C20H15NO3 in P-1 | r2SCAN+rVV10 | electron effective mass along [100] 4.7 m_e